{"compound": "bare W(110) substrate", "system": "ordered monolayer of the phosphonic acid C8H19O3P (R-PO(OH)2 → RPO3* + H2, R = octyl), coverage 3.54 molecules nm⁻², 1 per surface cell", "method": "BEEF-vdW on rev-vdW-DF2 geometries", "remark": "not checked against measurements", "monolayer formation energy per molecule from the uncoated substrate and the vapor (negative values favorable) [eV]": -3.51, "bare-substrate work function [eV]": 5.06}
{"compound": "bare Co(0001) substrate", "system": "ordered monolayer of the phosphonic acid C4H11O3P (R-PO(OH)2 → RPO3H* + ½ H2, R = butyl), coverage 3.17 molecules nm⁻², 1 per surface cell", "method": "BEEF-vdW on rev-vdW-DF2 geometries", "remark": "not checked against measurements", "monolayer formation energy per molecule from the uncoated substrate and the vapor (negative values favorable) [eV]": -1.34, "bare-substrate work function [eV]": 5.14}
{"compound": "bare Ru(0001)", "system": "ordered monolayer of the phosphonic acid C2H7O3P (R-PO(OH)2 → RPO3H* + ½ H2, R = ethyl), 3.17 molecules per nm², 1 per cell", "method": "rev-vdW-DF2", "remark": "not checked against measurements", "monolayer formation energy per molecule from the uncoated substrate and the vapor (negative values favorable) [eV]": -2.14, "reaction energy per unit area relative to the uncoated surface and gas-phase molecules (negative = favorable) [eV/nm²]": -6.8, "bare-substrate work function [eV]": 5.35}
{"compound": "bare Ta(110) substrate", "system": "ordered monolayer of the phosphonic acid C4H11O3P (R-PO(OH)2 → RPO3H* + ½ H2, R = butyl), coverage 5.21 molecules nm⁻², 2 per surface cell", "method": "BEEF-vdW on rev-vdW-DF2 geometries", "remark": "not checked against measurements; a proton has passed between the heads, so the equation gives their average form", "monolayer formation energy per molecule from the uncoated substrate and the vapor (negative values favorable) [eV]": -2.55}
{"compound": "bare Cu(111) substrate", "system": "ordered monolayer of the sulfonic acid C12H26O3S (R-SO3H → RSO3* + ½ H2, R = dodecyl), coverage 4.55 molecules nm⁻², 1 per surface cell", "method": "rev-vdW-DF2", "remark": "not checked against measurements", "monolayer formation energy per molecule from the uncoated substrate and the vapor (negative values favorable) [eV]": -1.91, "reaction energy per unit area relative to the uncoated surface and gas-phase molecules (negative = favorable) [eV/nm²]": -8.7, "bare-substrate work function [eV]": 5.08}
{"compound": "bare anatase TiO2(101)", "system": "ordered monolayer of the thiol C12H26S (R-SH → RS* + H*, R = dodecyl, H* on a surface anion), 2.58 molecules per nm², 1 per cell", "method": "rev-vdW-DF2", "remark": "not checked against measurements; protons moved, so the layer isn't quite the equation's product", "monolayer formation energy per molecule from the uncoated substrate and the vapor (negative values favorable) [eV]": -1.74, "reaction energy per unit area relative to the uncoated surface and gas-phase molecules (negative = favorable) [eV/nm²]": -4.5}
{"compound": "H-terminated Si(100)-(2×1) (one H per dimer atom)", "system": "ordered monolayer of the alkene C8H7F9 (Si-H* + R-CH=CH2 → Si-CH2CH2R*, R = 1H,1H,2H,2H-perfluorohexyl), coverage 3.38 molecules nm⁻², 2 per surface cell", "method": "rev-vdW-DF2", "remark": "not checked against measurements", "monolayer formation energy per molecule from the uncoated substrate and the vapor (negative values favorable) [eV]": -1.87, "reaction energy per unit area relative to the uncoated surface and gas-phase molecules (negative = favorable) [eV/nm²]": -6.3}
{"compound": "bare (100) surface of TiN", "system": "ordered monolayer of the amine C18H39N (R-NH2 → RNH2*, R = octadecyl), coverage 4.48 molecules nm⁻², 2 per surface cell", "method": "rev-vdW-DF2", "remark": "not checked against measurements", "monolayer formation energy per molecule from the uncoated substrate and the vapor (negative values favorable) [eV]": -2.30, "reaction energy per unit area relative to the uncoated surface and gas-phase molecules (negative = favorable) [eV/nm²]": -10.3, "bare-substrate work function [eV]": 3.19}
{"compound": "bare wurtzite ZnO(10-10)", "system": "ordered monolayer of the thiol C12H26S (R-SH → RS* + H*, R = dodecyl, H* on a surface anion), coverage 2.98 molecules nm⁻², 1 per surface cell", "method": "r²SCAN+rVV10 on rev-vdW-DF2 geometries", "remark": "not checked against measurements", "monolayer formation energy per molecule from the uncoated substrate and the vapor (negative values favorable) [eV]": -3.01}
{"compound": "α-cristobalite SiO2(101) with 4.9 single silanols per nm²", "system": "ordered monolayer of the silanetriol C8H20O3Si (O-H* + R-Si(OH)3 → O-Si(OH)2R* + H2O, R = octyl), 2.45 molecules per nm², 1 per cell", "method": "r²SCAN+rVV10 on rev-vdW-DF2 geometries", "remark": "not checked against measurements; the silanes aren't cross-linked", "monolayer formation energy per molecule from the uncoated substrate and the vapor (negative values favorable) [eV]": -1.38}
{"compound": "bare α-Al2O3(0001)", "system": "ordered monolayer of the thiol C11H24OS (R-SH → RS* + H*, R = 11-hydroxyundecyl, H* on a surface anion), 5.11 molecules per nm², 1 per cell", "method": "r²SCAN+rVV10 on rev-vdW-DF2 geometries", "remark": "not checked against measurements", "monolayer formation energy per molecule from the uncoated substrate and the vapor (negative values favorable) [eV]": -2.40}
{"compound": "bare Rh(111) substrate", "system": "ordered monolayer of the thiol C12H26S (R-SH → RS* + ½ H2, R = dodecyl), coverage 4.6 molecules nm⁻², 2 per surface cell", "method": "BEEF-vdW on rev-vdW-DF2 geometries", "remark": "not checked against measurements", "monolayer formation energy per molecule from the uncoated substrate and the vapor (negative values favorable) [eV]": -2.27, "bare-substrate work function [eV]": 5.36}
{"compound": "bare Mo(110)", "system": "ordered monolayer of the phosphonic acid C6H7O3P (R-PO(OH)2 → RPO3* + H2, R = phenyl), 3.58 molecules per nm², 1 per cell", "method": "r²SCAN+rVV10 on rev-vdW-DF2 geometries", "remark": "not checked against measurements", "monolayer formation energy per molecule from the uncoated substrate and the vapor (negative values favorable) [eV]": -3.86, "bare-substrate work function [eV]": 4.76}
{"compound": "bare monoclinic HfO2(-111)", "system": "ordered monolayer of the thiol C6HF5S (R-SH → RS* + H*, R = pentafluorophenyl, H* on a surface anion), 3.44 molecules per nm², 3 per cell", "method": "rev-vdW-DF2", "remark": "not checked against measurements", "monolayer formation energy per molecule from the uncoated substrate and the vapor (negative values favorable) [eV]": -1.59, "reaction energy per unit area relative to the uncoated surface and gas-phase molecules (negative = favorable) [eV/nm²]": -5.5}
{"compound": "bare Cu2O(111)", "system": "ordered monolayer of the thiol C11H24S (R-SH → RS* + H*, R = undecyl, H* on a surface anion), 3.23 molecules per nm², 1 per cell", "method": "rev-vdW-DF2", "remark": "not checked against measurements; a non-stoichiometric surface may be more stable; includes a rearrangement of the surface", "monolayer formation energy per molecule from the uncoated substrate and the vapor (negative values favorable) [eV]": -2.53, "reaction energy per unit area relative to the uncoated surface and gas-phase molecules (negative = favorable) [eV/nm²]": -8.2}
{"compound": "clean monoclinic ZrO₂(1̄11)", "system": "ordered monolayer of the phosphonic acid C4H11O3P (R-PO(OH)2 → RPO3H* + H*, R = butyl, H* on a surface anion), coverage 2.25 molecules nm⁻², 1 per surface cell", "method": "r²SCAN+rVV10 on rev-vdW-DF2 geometries", "remark": "not checked against measurements; protons moved, so the layer isn't quite the equation's product", "monolayer formation energy per molecule from the uncoated substrate and the vapor (negative values favorable) [eV]": -4.18}